First-principles data

* RbY2TlSe4 (space group P-6m2): vdW-DF-C09 reciprocal of the direction-averaged inverse hole effective mass 0.641 m_e
* SrH4O2Br2 (space group C2/m): PBEsol (remark: doubtful) reciprocal of the direction-averaged inverse hole effective mass 1.888 m_e
* Rb2MgCl2Br2 (space group I4/mmm): r2SCAN reciprocal of the direction-averaged inverse hole effective mass 1.961 m_e
* CsY2TlTe4 (space group P-6m2): PBEsol reciprocal of the direction-averaged inverse hole effective mass 0.558 m_e, Hill shear modulus 18.23 GPa, E_VRH 46.02 GPa, C11 51.17 GPa, C12 19.97 GPa
* InAl3Te4 (space group P63mc): rVV10 reciprocal of the direction-averaged inverse hole effective mass 0.232 m_e, Hill shear modulus 14.29 GPa, E_VRH 36.12 GPa, C11 62.62 GPa, C12 19.09 GPa
* Ca3At2I4 (space group P-1): r2SCAN-L reciprocal of the direction-averaged inverse hole effective mass 0.888 m_e
* ordered Ta0.25Nb0.75N (space group Cm): HSE06 reciprocal of the direction-averaged inverse hole effective mass 0.184 m_e
* ordered Ba0.25Sr0.75S (space group Cmmm): r2SCAN reciprocal of the direction-averaged inverse hole effective mass 0.583 m_e
* ordered In0.2Ga0.2Al0.6Sb (space group R3m): r2SCAN+D3(BJ) reciprocal of the direction-averaged inverse hole effective mass 0.146 m_e
* CsKPbF6 (space group P3m1): LDA reciprocal of the direction-averaged inverse hole effective mass 3.784 m_e, max. Γ phonon freq. (computed cell) 513.8 cm^-1
* ordered LiAlS0.5Se1.5 (space group C2): r2SCAN (remark: doubtful) reciprocal of the direction-averaged inverse hole effective mass 0.665 m_e
* ordered Ca2Si0.5Ge0.5O4 (space group F222): r2SCAN+D3(BJ) reciprocal of the direction-averaged inverse hole effective mass 1.750 m_e
* PbCd2SeTe2 (space group Cm): r2SCAN reciprocal of the direction-averaged inverse hole effective mass 0.669 m_e
* InAsO4 (space group I-4): PBEsol (remark: doubtful) reciprocal of the direction-averaged inverse hole effective mass 4.124 m_e
* Ba2CN2Cl2 (space group C2/m): N12 (remark: doubtful) reciprocal of the direction-averaged inverse hole effective mass 5.974 m_e
* TiAs2O6F2 (space group P-3): r2SCAN+D3(BJ) (remark: doubtful) reciprocal of the direction-averaged inverse hole effective mass 4.725 m_e
* In2Ga5N7 (space group R3m): PBEsol (remark: doubtful: the gap is so narrow that the bands may be inverted) reciprocal of the direction-averaged inverse hole effective mass 0.262 m_e
* Mg2Cd4Se5Te (space group P3m1): MGGAC reciprocal of the direction-averaged inverse hole effective mass 0.456 m_e
* ordered Ga0.4Al0.6As (space group R3m): r2SCAN reciprocal of the direction-averaged inverse hole effective mass 0.213 m_e
* Pb3CdSTe3 (space group R3m): r2SCAN reciprocal of the direction-averaged inverse hole effective mass 0.311 m_e
* YAgS2 (space group P-421m): rev-vdW-DF2 reciprocal of the direction-averaged inverse hole effective mass 0.659 m_e
* KGaPH (space group P3m1): rMS-RPBEl (remark: doubtful) reciprocal of the direction-averaged inverse hole effective mass 0.263 m_e
* Hg4At3Br5 (space group Cm): TASK reciprocal of the direction-averaged inverse hole effective mass 0.852 m_e
* ordered Mg0.25Hg0.25Zn0.5S (space group P3m1): r2SCAN reciprocal of the direction-averaged inverse hole effective mass 0.529 m_e
* ordered Sc0.25Ga0.25Al0.5N (space group Pmm2): PBEsol (remark: doubtful) reciprocal of the direction-averaged inverse hole effective mass 0.904 m_e
* MgLu2HfO6 (space group R-3): r2SCAN (remark: doubtful) reciprocal of the direction-averaged inverse hole effective mass 3.543 m_e
* Al3NbO7 (space group Cmcm): r2SCAN+D3(BJ)-ATM reciprocal of the direction-averaged inverse hole effective mass 2.116 m_e
* LiCa2NTe (space group P4/mmm): LAK reciprocal of the direction-averaged inverse hole effective mass 0.444 m_e
* Ba4AsBr4Cl (space group Immm): optB86b-vdW (remark: doubtful) reciprocal of the direction-averaged inverse hole effective mass 0.857 m_e
* BaAsO3 (space group Fm-3m): r2SCAN (remark: doubtful) reciprocal of the direction-averaged inverse hole effective mass 0.631 m_e
* Na2GaF5 (space group P4/mmm): r2SCAN (remark: doubtful) reciprocal of the direction-averaged inverse hole effective mass 3.084 m_e
* CsAuCaTe2 (space group Cmme): r2SCAN reciprocal of the direction-averaged inverse hole effective mass 0.988 m_e